DFT results

1. orthorhombic ordered W2MoZr0.5Ti0.5S8 (Amm2): HSE06 DOS near EF (about ±0.4 eV) 0.154 states/eV per atom
2. Ba2CoNaN (P4/mmm): SevenNet-0 (machine-learned potential) V/N 26 A^3/atom
3. ZnTe (Pmmn), (010) surface, 13.2 Å film: HSEsol conduction band minimum below the vacuum level 3.2 eV; vs experiment: ZnTe (F-43m): electron affinity 3.5 eV (approximate value)
4. monoclinic ScSeS (P21), (100) surface, 7.4 Å thick: PBEsol (remark: doubtful: differences from other cells or methods may come from unequal k-meshes, smearings or other settings) surface energy 0.6 J/m2
5. orthorhombic CdLi2GeS4 (Pmn21): LDA (remark: doubtful: it includes the strain energy of another functional's geometry) formation energy per atom -0.9 eV per atom
6. β-WP2, point defect Zr(W), 1 out of 12: PBEsol substitution energy -0.9 eV
7. monoclinic WHfBaN4 (P21/m): r2SCAN unit-cell parameter a 5.731 Å, lattice parameter b 5.876 Å, cell length c 7.408 Å
8. rhombohedral Ge2BiGaTe5 (R3m): rVV10 DOS near EF (about ±0.4 eV) 0.399 states/eV per atom, Voigt–Reuss–Hill shear modulus 6.25 GPa, Hill-averaged Young's modulus 17.59 GPa, single-crystal elastic constant C11 52.23 GPa, single-crystal elastic constant C12 31.64 GPa, single-crystal elastic constant C13 21.81 GPa
9. monoclinic AsS2 (P21), point defect Co(S) (site 3 of 8), 1 out of 16: LDA calculated gap between the highest occupied and lowest unoccupied levels 0.104 eV
10. MgYPdAu (F-43m), (110) surface, 7.2 Å film: rMS-RPBEl (remark: doubtful: it includes the strain energy of another functional's geometry) surface energy 1.0 J/m2
11. Y5Ir4Ni (P4/mmm), (110) surface, 9.4 Å film: HISS (remark: doubtful: it includes the strain energy of another functional's geometry) surface energy 1.5 J/m2
12. tetragonal Al2CuNiRu2 (P4mm), point defect Ni(Al)^0 (8-fold site), relative to the pure elements, supercell of 24 atoms: LDA (remark: doubtful: it includes the strain energy of another functional's geometry) formation enthalpy 1.9 eV
13. Co6PdNi (P3m1), (11-20) surface, 3.8 Å film: PBEsol workfunction 4.6 eV
14. RbPbSbCl6 (P312), neutral H interstitial, 27-atom cell: DD-RSH-CAM (remark: doubtful) calculated maximum gap around the Fermi energy 3.300 eV
15. MnCoGa (I4mm), (100) surface, 5.9 Å film: r2SCAN surface energy 2.0 J/m2
16. monoclinic HgAgS (C2/m): MACE-MPA-0 (machine-learned potential) (remark: doubtful: it relaxed to a cell whose proportions differ from the given one's by over 8%) bulk modulus 15 GPa
17. hexagonal Hf3N (P6322), (11-20) surface, 11.0 Å thick: r2SCAN mean NN distance 2.185 Å, film thickness t from the outermost nuclear positions 9.813 Å, closest atom–atom distance 2.069 Å
18. hexagonal RuNbZrC (P-6m2): MACE-MPA-0 (machine-learned potential) Voigt–Reuss–Hill shear modulus 64.35 GPa, Hill-averaged Young's modulus 174.1 GPa, single-crystal elastic constant C11 297.5 GPa, single-crystal elastic constant C12 127.9 GPa, single-crystal elastic constant C13 151.3 GPa, single-crystal elastic constant C33 327.4 GPa
19. monoclinic ReWMo3S9Te (Cm): HSE06+D3(BJ) net magnetization 0.1 μB/atom
20. Sc3FeIn3Ge2 (P-62m): PBEsol single-crystal elastic constant C33 134.3 GPa, single-crystal elastic constant C44 69.39 GPa, νH 0.259, polycrystalline longitudinal sound velocity 5.013 km s⁻¹, transverse sound velocity vt of the polycrystalline aggregate 2.860 km s⁻¹, Debye temperature ΘD from the average sound velocity 355.3 K
21. trigonal Pt6Ca2Si3 (P31m), point defect Sn(Si), 1 out of 9: r2SCAN substitution energy 1.1 eV
22. tetragonal AlHfC2 (P4/mmm): LDA calculated E_gap 0.0 eV
23. monoclinic NbMgCaN3 (C2): r2SCAN formation energy per atom -1.3 eV per atom
24. trigonal Sc2C (P-3m1), (11-20) surface, 9.9 Å thick: HSEsol DOS near EF (about ±0.2 eV) 0.437 states/eV per atom